Simulation summary

α-cristobalite SiO2(101) with 4.9 single silanols per nm², band of the O-H stretch of hydrogen-bonded OH bonded to Ge (mixed with the O-H stretch of hydrogen-bonded OH bonded to Si; the lower in wavenumber of 2 such; one mode per cell) at the reacting site before the step Ge-O-H* + Hf(NMe2)4 → Ge-O-Hf(NMe2)3* + HNMe2 (earlier: GeCl4 binds at O-H and loses Cl as HCl, then H2O replaces the grafted group's Cl with OH, releasing HCl (three times)), 1.6 nm² cell by PBEsol (remark: not checked against measurements) → infrared intensity (per cell, field normal to the surface) 2.2 km/mol
β-Si3N4(0001) with 6.0 NH2/nm² and 6.0 NH/nm², band of the C-C stretch of CH bonded to two C and Hf (mixed with the bend of CH bonded to two C and Hf; C-C stretch of CH3 bonded to C; the highest in wavenumber of 3 such; one mode per cell) at the reacting site after the step N-H* + Hf(MeCp)2Me(OMe) → N-Hf(MeCp)2(OMe)* + CH4, simulation cell of 1.5 nm² by rev-vdW-DF2 (remark: not checked against measurements; the product may have lower forms) → infrared intensity (per cell, field normal to the surface) 3.4 km/mol
hydroxylated α-Al2O3(0001), with 15.3 bridging OH per nm², band of the O-H stretch of hydrogen-bonded OH bonded to two Al (the higher in wavenumber of 2 such; one mode per cell) at the reacting site after the step O-H* + (O)2MoF4* → (O)3MoF3* + HF (earlier: MoF6 binds at O-H and loses F as HF, then the grafted group loses F as HF to another O-H), 1.4 nm² cell by PBEsol (remark: not checked against measurements; the product may have lower forms; rough, from few k-points) → infrared intensity (per cell, summed over both in-plane directions) 600 km/mol
otherwise H-covered Si(001)-2×1 with a top layer of Ge, band of the scissor of SiH2 bonded to two Ge (one mode per cell) at the reacting site before the step SiH2* → Si* + H2(g) (bridging the two atoms of one dimer (Ge and Ge)), simulation cell of 2.4 nm² by r²SCAN+rVV10 (remark: not checked against measurements) → infrared intensity (per cell, field normal to the surface) 63 km/mol
amorphous HfO2 with 6.7 OH/nm², band of the bend of OH bonded to two Hf (mixed with the antisymmetric Hf-O stretch of OH bonded to two Hf; the 5th highest in wavenumber of 5 such; one mode per cell) at the reacting site before the step O-HfCl3* + H2O → O-HfCl2(OH)* + HCl (earlier: HfCl4 binds at O-H and loses Cl as HCl), simulation cell of 1.2 nm² by PBEsol (remark: not checked against measurements; one small patch, and a learned potential made the glass) → infrared intensity (per cell, field normal to the surface) 1.7 km/mol
amorphous InGaZnO4 with 6.9 OH per nm², band of the Ga-O stretch of O bonded to Al, Ga and In (mixed with the Al-O stretch of O bonded to Al, Ga and In; skeletal bend at In bonded to five O; one mode per cell) at the reacting site before the step O-H* + O-AlMe2* → (O)2AlMe* + CH4 (earlier: AlMe3 monomer binds at O-H and loses Me as CH4), 1.2 nm² cell by PBEsol (remark: not checked against measurements; one small patch, and a learned potential made the glass) → infrared intensity (per cell, field normal to the surface) 30 km/mol
H-covered Ge(001)-2×1, with its top layer of Si, band of the antisymmetric stretch of H bonded to two Si (one mode per cell) at the reacting site after the step H* + H* → H2(g) (with both atoms from the first of two neighbouring top atoms that aren't dimerised (SiH-H and SiH-H); each site atom also has an outer H), simulation cell of 2.6 nm² by rev-vdW-DF2 (remark: not checked against measurements; the product may have lower forms) → infrared intensity (per cell, field normal to the surface) 1.0 km/mol
pristine Ru(0001) slab, band of the up-and-down vibration of H bonded to three Ru (one mode per cell) at the reacting site before the step Cl* + H* → HCl (earlier: HCl dissociates at a bond to H), simulation cell of 1.0 nm² by r²SCAN+rVV10 (remark: not checked against measurements) → infrared intensity (per cell, field normal to the surface) 0.3 km/mol
bare Mo(110), band of the W-C stretch of C bonded to O and W (mixed with the skeletal bend at C bonded to O and W; 2 modes per cell) at the reacting site after the step W(CO)6 → W(CO)5* + CO*, 1.1 nm² cell by PBEsol (remark: not checked against measurements; the product may have lower forms) → infrared intensity (per cell, field normal to the surface) 4.8 km/mol